Ti4CoZn3 (space group P4/mmm) by DFT-PBEsol -> volume 14.3 Å3/atom
Fe2PdNi (space group I4/mmm), (100) surface plane, thickness t = 3.6 Å by EAM (force field) -> surface energy per unit area 1.69 J/m²
Pd4Au3Sn (space group I4/mmm), (100) surface plane, thickness t = 6.3 Å by HSE12s (remark: doubtful: it includes the strain energy of another functional's geometry) -> surface energy per unit area 1.09 J/m²
inverse Heusler Fe2CoGe, Cd substitutional on Ge, site fraction 1/8 by r²SCAN-L (remark: doubtful: it includes the strain energy of another functional's geometry) -> substitutional energy 2.01 eV
HfTaSi, (100) slab, thickness t ≈ 11 Å (ordered-cell indices) by DFT-PBEsol -> DOS within ~0.2 eV of EF 0.720 states/eV per atom
PtGaS (space group P21) by DFT-PBEsol (remark: doubtful: the gap is so narrow that the bands may be inverted) -> hole effective mass (harmonic mean over directions) 0.220 mₑ
Co6Ga5Ge (space group Cmmm) by PET-OMat-S (machine-learned potential) (remark: without LO-TO splitting) -> ω_max(Γ) 255 cm^-1
Cu8P (space group I4/mmm) by SevenNet-0 (machine-learned potential) -> formation energy from the elements -0.02 eV per atom